Simulation summary

Compound	Symmetry	Theory	Remark	Result
CaMgS2	R-3m	r²SCAN	-	r2SCAN phonon thermal conductivity in the a direction at 300 K from Boltzmann transport theory 8.93 W m⁻¹ K⁻¹; κph(300 K) parallel to b from the Peierls–Boltzmann equation at the r²SCAN level 8.93 W m⁻¹ K⁻¹; c-axis lattice thermal conductivity at 300 K from the Boltzmann transport equation with r2SCAN 10.47 W m⁻¹ K⁻¹; Λ50 at 300 K (phonon BTE, r2SCAN) 15.0 nm; directionally averaged lattice thermal conductivity κl at 300 K for a monoisotopic composition (Peierls–Boltzmann equation, r2SCAN) 9.81 W m⁻¹ K⁻¹; 4-phonon to total scattering rate ratio τ_4ph⁻¹/τ_tot⁻¹ for heat-carrying modes at 300 K (r2SCAN) 18.3 %
Ac5Rh2O12	C2/m, #12	r²SCAN	without scattering by spins	r2SCAN phonon thermal conductivity in the a direction at 300 K from Boltzmann transport theory 6.61 W m⁻¹ K⁻¹; κph(300 K) parallel to b from the Peierls–Boltzmann equation at the r²SCAN level 10.18 W m⁻¹ K⁻¹; c-axis lattice thermal conductivity at 300 K from the Boltzmann transport equation with r2SCAN 5.55 W m⁻¹ K⁻¹; directionally averaged lattice thermal conductivity κl at 300 K for a monoisotopic composition (Peierls–Boltzmann equation, r2SCAN) 7.52 W m⁻¹ K⁻¹; highest principal lattice thermal conductivity (LTC) at 300 K from an r2SCAN phonon BTE calculation 10.18 W m⁻¹ K⁻¹
wurtz-stannite Li2CdGeO4	-	r²SCAN	-	r2SCAN phonon thermal conductivity in the a direction at 300 K from Boltzmann transport theory 10.33 W m⁻¹ K⁻¹; κph(300 K) parallel to b from the Peierls–Boltzmann equation at the r²SCAN level 4.25 W m⁻¹ K⁻¹; c-axis lattice thermal conductivity at 300 K from the Boltzmann transport equation with r2SCAN 6.51 W m⁻¹ K⁻¹; Λ50 at 300 K (phonon BTE, r2SCAN) 60.6 nm; directionally averaged lattice thermal conductivity κl at 300 K for a monoisotopic composition (Peierls–Boltzmann equation, r2SCAN) 7.21 W m⁻¹ K⁻¹; four-phonon scattering fraction for heat-carrying modes at 300 K from the Boltzmann transport equation with r2SCAN 6.0 %
MgZn2Te3	Cc, #9	r2SCAN+rVV10	-	r2SCAN phonon thermal conductivity in the a direction at 300 K from Boltzmann transport theory 12.10 W m⁻¹ K⁻¹; κph(300 K) parallel to b from the Peierls–Boltzmann equation at the r²SCAN level 11.03 W m⁻¹ K⁻¹; c-axis lattice thermal conductivity at 300 K from the Boltzmann transport equation with r2SCAN 11.95 W m⁻¹ K⁻¹; Λ50 at 300 K (phonon BTE, r2SCAN) 355.3 nm; directionally averaged lattice thermal conductivity κl at 300 K for a monoisotopic composition (Peierls–Boltzmann equation, r2SCAN) 11.90 W m⁻¹ K⁻¹; four-phonon scattering fraction for heat-carrying modes at 300 K from the Boltzmann transport equation with r2SCAN 22.0 %
AlThSbO6	P312, #149	r²SCAN	-	r2SCAN phonon thermal conductivity in the a direction at 300 K from Boltzmann transport theory 11.39 W m⁻¹ K⁻¹; κph(300 K) parallel to b from the Peierls–Boltzmann equation at the r²SCAN level 11.39 W m⁻¹ K⁻¹; c-axis lattice thermal conductivity at 300 K from the Boltzmann transport equation with r2SCAN 11.32 W m⁻¹ K⁻¹; Λ50 at 300 K (phonon BTE, r2SCAN) 51.6 nm; directionally averaged lattice thermal conductivity κl at 300 K for a monoisotopic composition (Peierls–Boltzmann equation, r2SCAN) 11.39 W m⁻¹ K⁻¹; four-phonon scattering fraction for heat-carrying modes at 300 K from the Boltzmann transport equation with r2SCAN 2.6 %
Lu3BO6	Cmc2_1, #36	r²SCAN	-	r2SCAN phonon thermal conductivity in the a direction at 300 K from Boltzmann transport theory 4.84 W m⁻¹ K⁻¹; κph(300 K) parallel to b from the Peierls–Boltzmann equation at the r²SCAN level 3.27 W m⁻¹ K⁻¹; c-axis lattice thermal conductivity at 300 K from the Boltzmann transport equation with r2SCAN 7.85 W m⁻¹ K⁻¹; Λ50 at 300 K (phonon BTE, r2SCAN) 57.1 nm; directionally averaged lattice thermal conductivity κl at 300 K for a monoisotopic composition (Peierls–Boltzmann equation, r2SCAN) 5.34 W m⁻¹ K⁻¹; four-phonon scattering fraction for heat-carrying modes at 300 K from the Boltzmann transport equation with r2SCAN 7.4 %
MgHgTe2	R3m, #160	r2SCAN+rVV10	-	r2SCAN phonon thermal conductivity in the a direction at 300 K from Boltzmann transport theory 1.75 W m⁻¹ K⁻¹; κph(300 K) parallel to b from the Peierls–Boltzmann equation at the r²SCAN level 1.75 W m⁻¹ K⁻¹; c-axis lattice thermal conductivity at 300 K from the Boltzmann transport equation with r2SCAN 1.05 W m⁻¹ K⁻¹; Λ50 at 300 K (phonon BTE, r2SCAN) 15.6 nm; directionally averaged lattice thermal conductivity κl at 300 K for a monoisotopic composition (Peierls–Boltzmann equation, r2SCAN) 1.53 W m⁻¹ K⁻¹; four-phonon scattering fraction for heat-carrying modes at 300 K from the Boltzmann transport equation with r2SCAN 34.8 %
Mg3CdS4	P-43m, #215	r²SCAN	-	r2SCAN phonon thermal conductivity in the a direction at 300 K from Boltzmann transport theory 12.86 W m⁻¹ K⁻¹; κph(300 K) parallel to b from the Peierls–Boltzmann equation at the r²SCAN level 12.86 W m⁻¹ K⁻¹; c-axis lattice thermal conductivity at 300 K from the Boltzmann transport equation with r2SCAN 12.86 W m⁻¹ K⁻¹; Λ50 at 300 K (phonon BTE, r2SCAN) 95.3 nm; directionally averaged lattice thermal conductivity κl at 300 K for a monoisotopic composition (Peierls–Boltzmann equation, r2SCAN) 13.30 W m⁻¹ K⁻¹; four-phonon scattering fraction for heat-carrying modes at 300 K from the Boltzmann transport equation with r2SCAN 10.6 %
AgCu2SbS4	I-42m	r²SCAN	without scattering by electrons	r2SCAN phonon thermal conductivity in the a direction at 300 K from Boltzmann transport theory 1.63 W m⁻¹ K⁻¹; κph(300 K) parallel to b from the Peierls–Boltzmann equation at the r²SCAN level 1.63 W m⁻¹ K⁻¹; c-axis lattice thermal conductivity at 300 K from the Boltzmann transport equation with r2SCAN 1.30 W m⁻¹ K⁻¹; directionally averaged lattice thermal conductivity κl at 300 K for a monoisotopic composition (Peierls–Boltzmann equation, r2SCAN) 1.52 W m⁻¹ K⁻¹; highest principal lattice thermal conductivity (LTC) at 300 K from an r2SCAN phonon BTE calculation 1.63 W m⁻¹ K⁻¹
AgMgInS3	Cm, #8	r2SCAN+rVV10	-	r2SCAN phonon thermal conductivity in the a direction at 300 K from Boltzmann transport theory 1.44 W m⁻¹ K⁻¹; κph(300 K) parallel to b from the Peierls–Boltzmann equation at the r²SCAN level 2.43 W m⁻¹ K⁻¹; c-axis lattice thermal conductivity at 300 K from the Boltzmann transport equation with r2SCAN 1.23 W m⁻¹ K⁻¹; Λ50 at 300 K (phonon BTE, r2SCAN) 16.1 nm; directionally averaged lattice thermal conductivity κl at 300 K for a monoisotopic composition (Peierls–Boltzmann equation, r2SCAN) 1.68 W m⁻¹ K⁻¹; four-phonon scattering fraction for heat-carrying modes at 300 K from the Boltzmann transport equation with r2SCAN 34.6 %
BeCdSi2As4	I-4, #82	r²SCAN	-	r2SCAN phonon thermal conductivity in the a direction at 300 K from Boltzmann transport theory 17.76 W m⁻¹ K⁻¹; κph(300 K) parallel to b from the Peierls–Boltzmann equation at the r²SCAN level 17.76 W m⁻¹ K⁻¹; c-axis lattice thermal conductivity at 300 K from the Boltzmann transport equation with r2SCAN 14.47 W m⁻¹ K⁻¹; Λ50 at 300 K (phonon BTE, r2SCAN) 296.3 nm; directionally averaged lattice thermal conductivity κl at 300 K for a monoisotopic composition (Peierls–Boltzmann equation, r2SCAN) 17.09 W m⁻¹ K⁻¹; four-phonon scattering fraction for heat-carrying modes at 300 K from the Boltzmann transport equation with r2SCAN 8.7 %
Sr3SbBO3	P63/mmc	r2SCAN+rVV10	-	r2SCAN phonon thermal conductivity in the a direction at 300 K from Boltzmann transport theory 3.34 W m⁻¹ K⁻¹; κph(300 K) parallel to b from the Peierls–Boltzmann equation at the r²SCAN level 3.34 W m⁻¹ K⁻¹; c-axis lattice thermal conductivity at 300 K from the Boltzmann transport equation with r2SCAN 3.18 W m⁻¹ K⁻¹; Λ50 at 300 K (phonon BTE, r2SCAN) 28.3 nm; directionally averaged lattice thermal conductivity κl at 300 K for a monoisotopic composition (Peierls–Boltzmann equation, r2SCAN) 3.36 W m⁻¹ K⁻¹; four-phonon scattering fraction for heat-carrying modes at 300 K from the Boltzmann transport equation with r2SCAN 7.4 %